Calculated properties

Al$_{2}$LuScO$_{6}$ (No. 164); WC; hole mass (harmonic mean over directions) 1.118 m_e